First-principles data

H-passivated Si0.75Ge0.25(001)-(2×1) strained to the Si lattice constant (−1.0%), reaction H* + H* → H2(g) (recombinative desorption) at the two atoms of one dimer (Ge-H and Ge-H), 2.36 nm² simulation cell
functional: transition-state theory on rev-vdW-DF2//r2SCAN+rVV10
remark: r2SCAN+rVV10 missed its lab check on barriers; one random arrangement of the alloy
log10 of the rate constant in s⁻¹ at 400 °C: -0.9
log10 of the rate constant in s⁻¹ at 600 °C: 2.5
log10 of the rate constant in s⁻¹ at 800 °C: 4.6
log10 of the rate constant in s⁻¹ at 1000 °C: 6.0

wurtzite AlN doped with 16.7% Sc on the cation sites, 0 GPa, one Al40Sc8N48 quasirandom supercell, spatially uniform +P to −P switching through P6_3/mmc
functional: HSE06 on r2SCAN+rVV10 geometries
calculated energy band gap (at the transition state): 3.52 eV

bare ruthenium(0001), reaction NH3 → NH2* + H*, 1.01 nm² surface unit cell, gas-phase pressure of 10 Pa
functional: transition-state theory on r2SCAN+rVV10
remark: this method missed its lab check on sticking probabilities
Arrhenius Ea of the reaction from the adsorbed state at 250 °C: 1.07 eV
log10(A / s⁻¹) for the reaction from the adsorbed state at 250 °C: 12.2
log10 k_fwd (k_fwd in s⁻¹, adsorbed reactant) at 250 °C: 1.9
log10 of the back-reaction rate constant in s⁻¹ at 250 °C: -0.3
log10 of the reaction probability per impingement at T = 250 °C: -2.3

bixbyite In2O3 (Ia-3), Nb on In's site, C2-symmetric In site, charge +2, no free-carrier scattering, 1e20 defects/cm³
functional: PBEsol (partly with r2SCAN force constants) + T-matrix and Boltzmann transport
remark: the same calculation in r2SCAN missed its lab check on dopants that give free carriers; the defect's scattering is probably a little low
average inverse phonon lifetime due to defects at 0.5 THz: 0.027 ns⁻¹
average inverse phonon lifetime due to defects at 1 THz: 0.42 ns⁻¹
average inverse phonon lifetime due to defects at 1.5 THz: 2.1 ns⁻¹
average inverse phonon lifetime due to defects at 2 THz: 7.7 ns⁻¹
average inverse phonon lifetime due to defects at 3 THz: 49 ns⁻¹
average inverse phonon lifetime due to defects at 4 THz: 58 ns⁻¹

hexagonal Co (P63/mmc), ⟨a⟩ edge dislocation on the basal plane, 1/3⟨11-20⟩(0001) slip system, line direction ξ = ⟨1-100⟩, dipole supercell with cores 22 Å apart
functional: r2SCAN on RPBE geometries
remark: not checked against measurements; this method wrongly puts fcc cobalt below hcp
dislocation line energy (core + elastic): 0.664 eV/Å

(2×1) Si(100) with one hydrogen atom chemisorbed on each atom of the surface dimers, etch step (*Si)2(*SiH)Si(CH3) + HF(g) → (*Si)2SiF(CH3) + *SiH2 (HF breaking the Si-Si dimer bond), lateral cell size: 1.18 nm²
functional: HSE06-D3(BJ)//r2SCAN+rVV10
remark: not checked against measurements
ΔE_ads prior to reaction (< 0 when bound): -0.17 eV
E_rxn (product minus isolated reactants): -1.02 eV

gaseous SnHF, name: fluorohydridotin
functional: ωB97X-D3(BJ)
ZPE correction: 0.184 eV

gas-phase oxidative addition Ir(MeCp) + H2 → IrH2(MeCp)
functional: PBE0-D3(BJ)//ωB97X-D3(BJ)
remark: the same calculation in ωB97M-V missed its lab check on transition metals' reaction enthalpies; strong spin-orbit coupling is left out
enthalpy change from reactants to products at 298 K: -264.2 kJ/mol

alpha-quartz SiO2, S–C complex (S_O–C_Si), C1-symmetric defect with net charge 0
functional: PBEsol at r2SCAN's lattice
interatomic distance d_C–O from the defect C, averaged over 3 adjacent O atoms: 1.386 Å

polar o-Hf0.5Zr0.5O2 with 6.25% of the cations replaced by Ga and 1.56% of the O sites left vacant as compensation, (001) thin film under 0% epitaxial strain, equal biaxial, one Hf15Zr15Ga2O63 SQS supercell, single-domain, Cartesian 1 along the longest lattice vector of the polar cell, 3 along +P with fluorite as the zero of polarization
functional: DFT-r2SCAN
remark: not checked against measurements
elastic constant C11: 316 GPa
elastic constant C22: 387 GPa
elastic constant C33: 395 GPa
elastic constant C23: 131 GPa
elastic constant C13: 95 GPa
elastic constant C12: 123 GPa

alpha-Ga2O3 (R-3c), As-on-O substitution, charge -1, defect conc. 1E20 cm-3, w/o free-carrier scattering
functional: PBEsol (partly with r2SCAN force constants) + T-matrix and Boltzmann transport
remark: the same calculation in r2SCAN missed its lab check on dopants that give free carriers
mean phonon-defect scattering rate τ⁻¹ at 1.5 THz from the mass perturbation VM alone: 0.20 ns⁻¹
mean phonon-defect scattering rate τ⁻¹ at 2 THz from the mass perturbation VM alone: 0.71 ns⁻¹
mean phonon-defect scattering rate τ⁻¹ at 3 THz from the mass perturbation VM alone: 5.1 ns⁻¹
mean phonon-defect scattering rate τ⁻¹ at 4 THz from the mass perturbation VM alone: 11 ns⁻¹
mean phonon-defect scattering rate τ⁻¹ at 6 THz from the mass perturbation VM alone: 15 ns⁻¹
mean phonon-defect scattering rate τ⁻¹ at 8 THz from the mass perturbation VM alone: 20 ns⁻¹

polar o-Hf0.5Zr0.5O2 with 3.12% of the cations replaced by Mg and 1.56% of the O sites left vacant as compensation, epitaxially strained to the (111) plane of the polar phase at -2% biaxial strain, in its own lowest-energy orientation, single Zr16Hf15MgO63 SQS
functional: DFT (LDA)
remark: not checked against measurements
short lattice constant of the pseudocubic cell: 4.971 Å
intermediate axis length of the pseudocubic unit cell: 4.994 Å
length of the longest pseudocubic cell edge: 5.144 Å

the gas-phase reaction Hf(MeCp)F3 → Hf(MeCp)F2 + F
functional: a collision-limit estimate on CCSD(T)//PBE0-D3(BJ)
remark: not checked against measurements
upper-limit estimate of log10(k∞ / s⁻¹) at T = 200 °C: -55.3
upper-limit estimate of log10(k∞ / s⁻¹) at T = 300 °C: -42.7
upper-limit estimate of log10(k∞ / s⁻¹) at T = 400 °C: -33.8

reaction H2O2 + In(OH)2(NHIn(OH)2(H2O))(H2O) → In(OH)2(OOH)(H2O) + In(OH)2(NH2)(H2O) in water, 1 M undissociated species in pure water, implicit solvent only
functional: LC-ωPBE-D3(BJ)/SMD//B3LYP-D4
remark: checked against only a few measurements
ΔG_rxn at 25 °C: 10.5 kJ/mol

monoclinic CuAl (C2/m), vacancy-mediated Al self-diffusion jump, jump distance 2.9 Å, (Δx, Δy, Δz) = (0.25, 0, 0.01) fractional, symmetry-equivalent Al 4i start and end sites, dNN(Al-Cu) = 2.50 Å, lattice angle β = 125°
functional: LAK + a wind-force scattering model
remark: the same calculation in r2SCAN missed its lab check
K (= Z*w·ρ, j ∥ jump direction, negative along the electron flow): -73 μΩ·cm

amorphous oxide with a metal composition of In:Ga:Zn = 1:3:2, Ga atom (bonded to 4 O; 2.42 Å from the defect) at an O vacancy holding two H (charge 0; as two H on metals; the missing O was bonded to 2 In and 1 Ga; nearest metals In at 1.8 Å, Ga at 1.8 Å, In at 2.3 Å, Ga at 3.1 Å and Ga at 3.2 Å)
functional: LAK on r2SCAN geometries
remark: such values missed their lab check; a learned potential made the glass
C_Q(⁷¹Ga): 25.9 MHz

amorphous oxide with a metal composition of In:Ga:Zn = 2:1:1, O atom (bonded to 4 In at 2.14 to 2.42 Å), undefected host, quenched structure no. 6
functional: LAK on r2SCAN geometries
remark: such values missed their lab check; a learned potential made the glass
electric quadrupole coupling constant C_Q of the O-17 nucleus: -2.89 MHz

the gas-phase reaction AlH3 + H2S → AlH2(SH) + H2
functional: CCSD(T)//PBE0-D3(BJ)
remark: not checked against measurements
reaction enthalpy change, ΔH_rxn (298 K): -105.2 kJ/mol

defect complex of an oxygen vacancy and an added chlorine atom near the a-Al2O3/a-InGaZnO4 heterointerface, 6.4 Å from interface 1 on the amorphous InGaZnO4 side
functional: DFT-HSE06
remark: one site in one model; includes a wider rearrangement of the stack; not checked against measurements
binding energy with respect to atomic Cl (positive = exothermic binding), q = +1 → +1: 3.09 eV

monoclinic InGaZnO4 (P2/m), Zn–Hf complex (Zn_Ga–Hf_In), Ga and Zn ordered in rows, charge 0, on the In site with 6 O at 2.17 to 2.23 Å, atom: Zn with 5 O at 1.99 to 2.15 Å, part of the defect
functional: r2SCAN ΔSCF
remark: such values missed their lab check, which had only other elements
Zn 2p core-level shift relative to the perfect crystal: -0.28 eV
initial-state contribution to the Zn 2p core-level shift relative to the perfect crystal: -0.30 eV
ΔEB(Zn 2p) due to final-state effects (vs. the pristine host): 0.02 eV

diamond (C), substitutional Cd impurity, charge state +1, 3 unpaired electrons, free-carrier scattering neglected
functional: HSE06 (partly with r2SCAN force constants) + T-matrix and Boltzmann transport
remark: the same calculation in r2SCAN missed its lab check on dopants that give free carriers; leaves out scattering by the defect's spin or reorientation; from a small supercell, whose images affect the defect strongly
lattice thermal conductivity at room temperature for a defect concentration of 1 × 10¹⁷ cm⁻³: 2590 W/m·K
lattice thermal conductivity at room temperature for a defect concentration of 1 × 10¹⁸ cm⁻³: 2410 W/m·K
κ_lat(300 K) at a defect concentration of 1×10¹⁹ cm⁻³: 1660 W/m·K
kph (300 K, defect conc. 1e20 cm⁻³): 541 W/m·K

an isolated pair of neutral Ni and Os atoms, lowest electronic state found, head-on collision, by centre-of-mass energy
functional: scalar-relativistic Hartree-Fock
remark: not checked against measurements
distance of closest approach at 300 eV: 0.859 Å
distance of closest approach at 1000 eV: 0.650 Å
distance of closest approach at 3000 eV: 0.4755 Å

two-atom system of uncharged Sr and W in free space, lowest state found, classical two-body scattering using the repulsive portion of V(R), COM collision energy
functional: scalar-relativistic CCSD(T)
remark: not checked against measurements; less sure, as one determinant describes the pair poorly
cross section for momentum transfer at an energy of 100 eV: 5.05 Å²
cross section for momentum transfer at an energy of 300 eV: 3.26 Å²
cross section for momentum transfer at an energy of 1000 eV: 1.85 Å²

Mo5 cluster on Ag(111), minimum-energy surface-parallel geometry
functional: r2SCAN+rVV10
d_min(Mo-Mo) in the cluster: 2.15 Å
distance to the nearest surface Ag atom: 2.77 Å
net Bader charge of the cluster: 1.05 e
sum of the Hirshfeld spin moments of the cluster atoms: 3.3 μB
E_adh, frozen free-cluster reference (positive = bound): 7.69 eV

dissociation of C2H4O3 into H⁺ and C2H3O3⁻ in aqueous solution, ligand, in any protonation state: glycolate
functional: LC-ωPBE-D3(BJ)/SMD//B3LYP-D4 with no outer waters and a literature proton hydration energy
remark: the same calculation in ωB97M-V/SMD missed its lab check; the method's mean absolute error on like measurements is 3.8 log units
ionisation constant pKa at 25 °C: 5.9

the reaction MoO2Br2* + SiH3* → MoO2Br* + SiH3Br* on Si-terminated hexagonal MoSi2(10-11)
functional: harmonic transition-state theory on RPBE//rev-vdW-DF2
log10(kf/s⁻¹) at 200 °C, per site at unit coverages: -2.8
log10(kf/s⁻¹) at 300 °C, per site at unit coverages: -0.1
log10(kf/s⁻¹) at 400 °C, per site at unit coverages: 1.8
log10 of the backward rate constant in site⁻¹ s⁻¹ at 300 °C and unit coverages: 0.7

an O vacancy with added H near the interface of amorphous HfO2 on amorphous InGaZn4O7, 6.7 Å into the amorphous InGaZn4O7 from interface 1
functional: TASK
remark: one site in one model; shallow levels aren't counted; the passivant doesn't stay bonded at the defect; includes a wider rearrangement of the stack; its depth differs with its charge
stable charge state at the VBM of amorphous InGaZn4O7: 3 e
defect charge state with the Fermi level at the conduction band edge of amorphous InGaZn4O7: 1 e

B4 ZnO, Zn vacancy defect, charge +1, spin 3/2, about C3v symmetry, nucleus: Zn with 4 O at 1.94 to 2.01 Å, 2.01 Å from the atom with the most spin, mean of 3 alike
functional: DFT-HSE06
remark: the isotropic part lacks core polarization
a_iso(⁶⁷Zn): -6.39 MHz
⁶⁷Zn anisotropic hyperfine constant b (A∥ = a + 2b): 0.76 MHz

Zn-Nb co-doped wurtzite GaN with 8.33% Zn and 4.17% Nb on the cation sites, 0 GPa, one Ga42Zn4Nb2N48 quasirandom supercell, spatially uniform +P to −P switching through P6_3/mmc
functional: DFT-PBEsol
remark: not checked against measurements
ferroelectric switching energy barrier: 391.8 meV per formula unit
energy difference between the reversed and initial states at fixed dopant positions: 2.4 meV per formula unit
switched charge density along c divided by two (Ps): 131.8 μC cm⁻²

monoclinic GaAl7N8 (Cm), Cd-on-Al substitution, ordered-alloy cell, site 2a, N coordination number 4, mean interatomic distance to these N atoms 1.90 Å
functional: r2SCAN with HSE06 band edges + a polaron self-interaction correction
remark: may be too deep; the host's gap may be too narrow; this method missed its lab check
transition level ε(0/-) measured from the VBM: 1.26 eV
transition level ε(0/-) measured down from the CBM: 3.97 eV

hydroxylated m-HfO2(-111) with 2.3 terminal and 2.3 bridging OH groups per nm², band of the Si-O stretch of O bonded to Hf and Si (mixed with the skeletal bend at Si bonded to three C and O; bend of OH bonded to two Hf; one mode per cell) at the reacting site after the step O-H* + SiMe3Cl → O-SiMe3* + HCl, slab model with a cell area of 1.3 nm²
functional: rev-vdW-DF2
remark: the product may have lower forms
average interatomic distance in the bonds that stretch: 1.654 Å

cubic CaF2 (Fm-3m), diffusion of interstitial H, path: the lowest for long-range travel, charge +1
functional: DFT-r2SCAN
remark: not checked against measurements
minimum eigenvalue of ΔPij = Pij(saddle) − ⟨Pij(ground state)⟩, averaged over orientations, P being the elastic dipole tensor (positive for expansion): -1.2 eV
middle eigenvalue of ΔP = P_saddle − ⟨P_ground state⟩, with ⟨ ⟩ the average over orientations (positive for lattice expansion): -0.7 eV
max. principal value of the migration dipole tensor, transition state minus orientational average of the ground state (> 0 for expansion): 2.6 eV